According to r²SCAN, Ga incorporated on the Zn sublattice (site 1 of 3) in Mg2Zn5O7 (C2/m) (substitution level 1/15) (remark: doubtful) has an energy of substitution of 1.06 eV. At the HSE06 level, the CdHg2SeTe2 (100) surface (Imm2) (9.0 Å slab) shows a theoretical smallest direct gap of 1.314 eV. According to r²SCAN, the (100) surface of Ti5Ge (Cmmm) (3.9 Å film) has a work function φ of 3.73 eV. At the HSE06 level, a nanosheet of CeH2P2O6 shows a theoretical maximum bandgap in the neighbourhood of the Fermi energy of 3.456 eV and a theoretical HOMO-LUMO gap of 3.456 eV. At the HSE06 level, LiCaBi (Pnma) shows a volume of 26.0 Å³/atom. At the HSE06 level, the Au2Cu8Ge (100) surface (C2/m) (12.6 Å slab) shows a work function φ of 4.71 eV. At the GGA-PBEsol level, a neutral Mg vacancy in Mg2Ni3B (R-3m) (24-atom cell, from the pure elements) shows an energy of formation of 1.74 eV. At the PET-OMAD-S (machine-learned potential) level, a neutral Au vacancy (next to 4 Ag and 8 Au) in NiAu4Ag (P4/mmm) (24-atom cell, from the pure elements) shows an energy of formation of 0.75 eV. At the PET-OMat-S (machine-learned potential) level, Zr6CuGe2 (P-62m) shows a bulk modulus B of 110 GPa. At the r²SCAN level, the B2 BeCu (110) surface (15.1 Å slab) shows a near-Fermi-level density of states (DOS, window half-width ≈ 0.2 eV) of 0.282 states/eV per atom. In experiments on Ga2O3 (C2/m), the formation enthalpy is -259.9 kcal/mol (298 K). According to GGA-PBEsol, α-gallia has a ΔH_f of -1.96 eV per atom. At the LDA level, Sn substituting for Pt in PtTe (R-3m) (1 in 14) shows a near-Fermi-level density of states (DOS, window half-width ≈ 0.4 eV) of 0.469 states/eV per atom. At the SCAN level, the lanthanum diselenide (100) surface (Immm) (4.3 Å slab) shows an EA of 3.31 eV. According to r²SCAN, Fe incorporated on the Ir sublattice in TaIrNiZn (I-4m2) (substitution level 1/8) has a near-Fermi-level density of states (DOS, window half-width ≈ 0.4 eV) of 0.377 states/eV per atom. At the r²SCAN level, a (100)-oriented slab of CaLa2Pd (slab thickness of about 11 Å, indexed in the ordered cell, Ca atoms nearest the surface replaced with Mg) shows a work function φ of 2.93 eV. According to GGA-PBEsol, Y3AgPd2Si2Ge (Amm2) has a volume of 18.7 Å³/atom. According to GGA-PBEsol, BeZnTe2 (Pna21) has a ΔH_f of -0.37 eV per atom. At the HSE06 level, La4Zn4SiGe3 (C2) shows a theoretical bandgap of 0.00 eV. At the GAM level, Se incorporated on the N sublattice (site 3 of 5) in Hf3Nb4C2N5 (P1) (substitution level 1/10) (remark: doubtful: the cells may differ in a second way, such as a distortion that only some of them made, so their differences needn't come from the stated change) shows a near-Fermi-level density of states (DOS, window half-width ≈ 0.4 eV) of 0.324 states/eV per atom. According to OFR2, a neutral N monovacancy (next to 4 W) in Ta2W3MoN6 (P3m1) (48-atom supercell, elemental reference states) (remark: doubtful: it includes the strain energy of another functional's geometry) has an energy of formation of 1.19 eV. According to GGA-PBEsol, a (10-10)-oriented slab of Sc3RhCu2 (≈8-Å-thick layer, film plane {211} in the underlying cubic frame, outermost Cu exchanged for Ni) has a near-Fermi-level density of states (DOS, window half-width ≈ 0.2 eV) of 0.847 states/eV per atom. According to GGA-PBEsol, SrCu2O3 (Pmmn) has an a of 3.922 angstrom, a unit cell dimension b of 11.44 angstrom, a lattice parameter c of 3.500 angstrom, a density ρ of 5.559 g/cc, a mean NN distance of 2.007 angstrom and an average distance between Sr and its 8 nearest neighbours of 2.623 angstrom. According to r²SCAN, BaMg2AuZn (I4mm) has a near-Fermi-level density of states (DOS, window half-width ≈ 0.2 eV) of 0.669 states/eV per atom. Measurements on TaNO (P21/c) find a band gap of 2.5 eV (approximate value). According to DD-RSH-CAM, baddeleyite-type TaNO has a theoretical maximum bandgap in the neighbourhood of the Fermi energy of 3.471 eV and a theoretical HOMO-LUMO gap of 3.471 eV. At the vdW-DF2 level, Hf2MoPd (Fm-3m) shows a near-Fermi-level density of states (DOS, window half-width ≈ 0.4 eV) of 0.522 states/eV per atom. According to HSE06, TiAuAl (P-6m2) has a theoretical bandgap of 0.00 eV. According to r2SCAN+SOC, the (11-20) surface of Zr3Ta2AlC2 (P3m1) (7.9 Å film) has a theoretical bandgap of 0.00 eV. According to r²SCAN, La4Te7 (Cmm2) has a near-Fermi-level density of states (DOS, window half-width ≈ 0.4 eV) of 0.147 states/eV per atom. According to SCAN+rVV10, a neutral W monovacancy in WZn6 (Fm-3m) (zinc-rich, 28 atoms/cell) (remark: doubtful: it includes the strain energy of another functional's geometry) has an energy of formation of 2.84 eV. At the r2SCAN+D3(BJ) level, Hf2TiTe6 (P-3m1) shows a near-Fermi-level density of states (DOS, window half-width ≈ 0.4 eV) of 0.315 states/eV per atom. According to GGA-PBEsol, a neutral Cu monovacancy (next to 4 Cu, 3 Ga, 3 Sc and 1 Zr) in ScZrCu4Ga2 (P-6m2) (supercell size: 32 atoms) has a near-Fermi-level density of states (DOS, window half-width ≈ 0.4 eV) of 0.488 states/eV per atom. According to r2SCAN+D3(BJ)+SOC, the (11-20) surface of Hf2TiSiC4 (P3m1) (6.8 Å film) (remark: doubtful: it includes the strain energy of another functional's geometry) has a surface energy of 1.96 J m⁻².